{"compound": "(CH3)3CNH2 adsorbed on Ir(111) precovered with 11.6 F per nm²", "system": "1.03 nm² cell", "method": "rev-vdW-DF2", "remark": "this method missed its lab check on clean surfaces", "adsorption energy (negative if bound) [eV]": -3.42, "change in adsorption energy from the clean surface (positive if weaker) [eV]": -1.84}
{"compound": "gas-phase reaction CHCCCH → CHCCC + H", "method": "ωB97M-V//PBE0-D3(BJ)", "reaction enthalpy at 298 K [kJ/mol]": 540.9}
{"compound": "indium zinc oxide (amorphous, 2 In per 1 Zn)", "system": "In atom (bonded to 5 O at 2.12 to 2.21 Å), defect-free quenched configuration #2", "method": "r2SCAN with semicore states", "remark": "such values missed their lab check, which had only other elements; a learned potential made the glass", "quadrupole coupling C_Q of ¹¹⁵In [MHz]": 309}
{"compound": "free-standing (100) slab of tetragonal (P42/nmc) ZrO2 with 8 cation layers", "system": "indexed to lattice parameters 3.6, 3.6 and 5.2 Å, both faces N-substituted, each with 1 × (2 N for 3 O) per 37 Å² cell", "method": "PBEsol on r2SCAN+rVV10 geometries", "remark": "not checked against measurements", "energy of the crystal that it was cut from relative to the bulk monoclinic (P21/c) phase [meV per cation]": 78.7}
{"compound": "glassy AlOF", "system": "reaction Al* + 3 F* + SiH4(g) → Al vacancy + AlHF2(g) + SiH3F(g) at a top Al atom (originally bonded to 4 F and 2 O), surface: rebuilt, cell area: 1.39 nm²", "method": "ωB97M-V//r2SCAN+rVV10", "remark": "r2SCAN+rVV10 missed its lab check on which materials etch; one site of one small amorphous model", "overall reaction energy per atom removed [eV]": 5.80}
{"compound": "rocksalt-structured GaN with substitutional Sc at a cation fraction of 33.3%", "system": "fully relaxed, single Ga32Sc16N48 SQS", "method": "r2SCAN", "remark": "the same calculation in r2SCAN+rVV10 missed its lab check", "energy relative to the wurtzite phase [meV per formula unit]": 382.1}
{"compound": "LiIr", "space_group": "P-6m2", "method": "LAK", "remark": "not checked against measurements", "ballistic conductance per area (across the (0001) plane) [×10¹⁵ S/m²]": 0.0728, "ballistic conductance per area (across the (10-10) plane) [×10¹⁵ S/m²]": 1.14, "ballistic conductance per area (across the (11-20) plane) [×10¹⁵ S/m²]": 1.19, "ballistic conductance per area (across the (10-11) plane) [×10¹⁵ S/m²]": 1.01, "ballistic conductance per area (mean over all planes) [×10¹⁵ S/m²]": 0.920}
{"compound": "amorphous SiO2 of ordinary density, built by bond switching", "system": "one CH4 molecule", "method": "transition-state theory on rev-vdW-DF2 on r2SCAN+rVV10 geometries", "remark": "not checked against measurements; the glass is a bond-switching model; uncertain by an order of magnitude or more; a real film may be far more permeable", "log10 of the permeability in mol/(m s Pa) (dilute gas, 25 °C, median over 5 cells)": -41.9, "log10 of the permeability in mol/(m s Pa) (dilute gas, 200 °C, median over 5 cells)": -32.1, "log10 of the permeability in mol/(m s Pa) (dilute gas, 400 °C, median over 5 cells)": -27.1, "log10 of the permeability in mol/(m s Pa) (dilute gas, 900 °C, median over 5 cells)": -21.9}
{"compound": "gas-phase reaction Hf(CH3O)3Cp + SiF(OH)(OSiH3)2 → Hf(OSiF(OSiH3)2)(CH3O)2Cp + CH3OH", "system": "second reactant: a molecular model of a silanol beside a fluoride; surface modeled: silica", "method": "transition-state theory with Eckart tunneling on ωB97M-V//ωB97X-D3(BJ)", "remark": "not checked against measurements; overstated, as the saddle lies below the reactants", "log10 of the reaction probability per collision (100 °C, high-pressure limit)": -2.6, "log10 of the reaction probability per collision (200 °C, high-pressure limit)": -4.0, "log10 of the reaction probability per collision (300 °C, high-pressure limit)": -4.9, "log10 of the reaction probability per collision (400 °C, high-pressure limit)": -5.5}
{"compound": "indium–tungsten neutral-atom pair in isolation", "system": "lowest state found, E(AB) − E(A) − E(B)", "method": "scalar-relativistic PBE0", "remark": "not checked against measurements; lacks spin-orbit coupling, which matters here", "interaction energy (1.1 Å apart) [eV]": 176.1, "interaction energy (1.2 Å apart) [eV]": 116.1, "interaction energy (1.3 Å apart) [eV]": 77.29, "interaction energy (1.4 Å apart) [eV]": 51.26, "interaction energy (1.5 Å apart) [eV]": 33.99, "interaction energy (1.6 Å apart) [eV]": 22.52}
{"compound": "Al0.67Sc0.33N:Mg,O (rock salt, Mg cation fraction 2.08%, O anion fraction 2.08%)", "system": "fully relaxed, single Al31Sc16MgN47O SQS", "method": "r2SCAN+rVV10", "effective coordination number of Al": 5.8, "mean bond length of Al [Å]": 2.066, "effective coordination number of Sc": 5.9, "mean bond length of Sc [Å]": 2.162, "effective coordination number of Mg": 5.8, "mean bond length of Mg [Å]": 2.144}
{"compound": "CH(ads) → C(ads) + H(ads) over Si-terminated NiSi2 (111)", "method": "rev-vdW-DF2", "remark": "this method missed its lab check", "activation barrier from the adsorbed reactant [eV]": 1.71}
{"compound": "a shorted capacitor of polar (Pca21) HfO2 (111) between V-ended VN(111) electrodes", "system": "6 cation planes thick, rock-salt VN strained to fit the film, abrupt single-domain model, polarization counted from cubic fluorite, at the interface that the polarization points toward", "method": "r2SCAN+rVV10", "remark": "not checked against measurements; the electrode is strained by up to 7.3%; an electrode reconstructed", "distance from the film's outermost cations to the electrode's first plane [Å]": 2.57, "buckling of the electrode's first plane [Å]": 0.27, "Bader charge of the nearer half of the electrode [e/nm²]": 2.27, "mean Bader charge of the film's outermost O [e]": -1.37, "greatest height of the film's O beyond its outermost cations [Å]": 1.16}
{"compound": "reaction CoOCl2(g) + e⁻ → CoCl2(g) + O⁻(g)", "method": "ωB97M-V//ωB97X-D3(BJ)", "remark": "not checked against measurements; unsure, as CCSD(T) disagrees", "thermochemical threshold energy at 0 K [eV]": -0.18}
{"compound": "bcc Mo Σ3(110) twist GB with Ti solute", "system": "solute in place of Mo, solute density per area 2.37 nm⁻²", "method": "PBEsol + Landauer transport", "remark": "the same calculation in r2SCAN missed its lab check on pure metals' clean boundaries; the solute hardly binds there; the solute's site lies off the boundary plane; may not be converged", "specific resistance added to the clean boundary's [fΩ m²]": 0.080, "specific resistance [fΩ m²]": 0.821, "mean electron reflection probability [%]": 49.6, "Landauer conductance per area [×10¹⁵ S/m²]": 0.6040}
{"compound": "monoclinic hafnia", "space_group": "P2_1/c, no. 14", "system": "missing hafnium atom, net spin moment: 1 μB for charge -1, 0 μB for charge -2, metastable defect configuration for charge -2", "method": "HISS", "remark": "one charge is never the lowest (negative U)", "mass-weighted displacement ΔQ between the charge states (-1/-2) [amu^½ Å]": 5.73, "largest displacement of an atom between the charge states (-1/-2) [Å]": 0.88}
{"compound": "Rh (rhodium metal)", "space_group": "Fm-3m, no. 225", "system": "bound vacancy–sulfur pair, S coordinated by 8 Rh, vacancy formation energy included, S referenced to gas-phase S2", "method": "RPBE on rescaled r2SCAN geometries", "remark": "not checked against measurements", "solution energy (without zero-point energy) [eV]": 0.66, "solution energy (with zero-point energy from r2SCAN) [eV]": 0.67}
{"compound": "surface reaction [Al(N(CH3)2)F]_ad → [Al(N(CH3)2)]_ad + F_ad on γ-TiAl(110) terminated by Al", "method": "harmonic transition-state theory on RPBE//rev-vdW-DF2", "log10 of the forward rate constant in s⁻¹ (200 °C)": 1.9, "log10 of the forward rate constant in s⁻¹ (300 °C)": 3.7, "log10 of the forward rate constant in s⁻¹ (400 °C)": 5.0, "log10 of the backward rate constant in s⁻¹ (300 °C, per site at unit coverages)": 11.6}
{"compound": "cyclo[C(C(CH2)2)CCHC(CH3)CHCH]* + O* → cyclo[C(C(CH)(CH2))CCHC(CH3)CHCH]* + OH* on Ru(10-15)", "method": "harmonic transition-state theory on r2SCAN+rVV10//rev-vdW-DF2", "remark": "the same calculation in rev-vdW-DF2 missed its lab check on barriers", "log10 of the forward rate constant in s⁻¹ (200 °C, per site at unit coverages)": -1.2, "log10 of the forward rate constant in s⁻¹ (300 °C, per site at unit coverages)": 1.3, "log10 of the forward rate constant in s⁻¹ (400 °C, per site at unit coverages)": 3.1, "log10 of the backward rate constant in s⁻¹ (300 °C, per site at unit coverages)": 1.1}
{"compound": "gaseous NHF2", "system": "name: difluoroamine", "method": "r2SCAN-D4//ωB97X-D3(BJ)", "remark": "this method's mean absolute error is over its lab check's limit", "vertical ionization energy [eV]": 11.85}
{"compound": "SiF2-Si + HO2⁻ reaction (aqueous Si-Si oxidation, Si(100) modeled as an edge of the H-terminated Si10 cage)", "system": "pathway other than the lowest located, oxidation via two or more elementary steps, 3 additional waters treated explicitly, 1 molar etchant", "method": "ωB97M-V/SMD//B3LYP-D4", "remark": "this method missed its lab check; rough, as a constrained structure stands in for a saddle", "Gibbs energy barrier at 25 °C (largest rise from the reactants or any minimum reached first) [kJ/mol]": 34.1}
{"compound": "the gas-phase dissociation Ru(Me-amd)2(CO)2 → Ru(Me-amd)2(CO) + CO", "system": "Me-amd: N,N'-dimethylacetamidinato", "method": "r2SCAN-D4//ωB97X-D3(BJ)", "remark": "not checked against measurements", "bond dissociation energy at 0 K [eV]": 2.06}
{"compound": "second transition structure in the reaction where the HF2⁻ anion cleaves the Si–N bond of Si(NHSiH3)(NH2)2–NH2 (a molecular model of silicon nitride) in water", "system": "3 further explicit waters, etchant at 1 mol/L, associative path; at this point: Si-N breaks", "method": "B3LYP-D4/C-PCM", "Si-N distance (bond to the leaving group) [Å]": 2.706, "magnitude of the imaginary frequency [cm-1]": 91}
{"compound": "the reaction (Cp)* → cyclo[CCHCHCHCH]* + H* on Al/Ni-terminated NiAl(110) precovered with 12.8 Al per nm²", "system": "0.94 nm² cell", "method": "harmonic transition-state theory on rev-vdW-DF2", "remark": "this method missed its lab check on clean surfaces' barriers", "log10 of the backward rate constant in s⁻¹ (300 °C, per site at unit coverages)": 4.1}
{"compound": "gas-phase dissociation Ta(NtBu)(NMe2) → Ta(NMe2) + NtBu", "method": "B2GP-PLYP-D3(BJ)//ωB97X-D3(BJ)", "remark": "not checked against measurements; spin-contaminated", "bond dissociation energy at 0 K [eV]": 6.28}
{"compound": "CuAl2 (copper dialuminide)", "space_group": "I4/mcm, no. 140", "system": "tungsten at the aluminum position", "method": "r2SCAN", "Bader charge of W [e]": -0.98, "magnetic moment of W [μB]": 0.0, "relaxation volume [Å³]": -2.3, "shortest W-Al distance [Å]": 2.57, "shortest W-Cu distance [Å]": 2.71}
{"compound": "tris(N,N'-diisopropylformamidinato)yttrium adsorbed on bare Cu(111)", "system": "intact molecule, surface coverage 0.67 nm^-2", "method": "r2SCAN+rVV10", "shortest bond from adsorbate H to surface Cu [Å]": 1.92, "largest change in Y-N bond length on adsorption [Å]": 0.037, "largest change in C-H bond length on adsorption [Å]": 0.034, "largest change in C-C bond length on adsorption [Å]": -0.012}
{"compound": "a-InGaZnO4 cooled at a rate of 270 × 10¹² K/s", "system": "O atom (bonded to 1 In, 1 Ga and 1 Zn at 1.84 to 2.10 Å), defect-free quenched configuration #3", "method": "HSE06 on r2SCAN geometries", "remark": "such values missed their lab check; a learned potential made the glass; the sign means little, as η is near 1", "quadrupole coupling C_Q of ¹⁷O [MHz]": -4.30}
{"compound": "oxygen–manganese neutral-atom pair in isolation", "system": "lowest-lying state found, unrestricted orbitals", "method": "scalar-relativistic ωB97M-V", "remark": "unlike r2SCAN's", "net number of unpaired spins (0.4 Å apart)": 1}
{"compound": "Zn_Si defect 4.4 Å beneath the Co/Si-terminated (100) surface of CoSi", "method": "rev-vdW-DF2", "height of Zn above the clean surface's top atoms [Å]": -4.39, "displacement of Zn from the lattice site [Å]": 0.01, "distance from Zn to the nearest Co [Å]": 2.41, "distance from Zn to the nearest Si [Å]": 2.69, "Bader charge of Zn [e]": 0.24, "largest displacement of a host atom [Å]": 0.11}
{"compound": "the reaction SiHF2* → SiF2* + H* on Ni-terminated δ-Ni2Si(100) (axes b < a < c)", "method": "r2SCAN+rVV10//rev-vdW-DF2", "remark": "not checked against measurements", "reaction energy (each species adsorbed separately) [eV]": 0.37}
{"compound": "gas-phase dissociation MoO(Me-amd)2 → Mo(Me-amd)2 + O", "system": "Me-amd: N,N'-dimethylacetamidinato", "method": "PBE0-D3(BJ)//ωB97X-D3(BJ)", "remark": "not checked against measurements", "bond dissociation energy at 0 K [eV]": 6.73}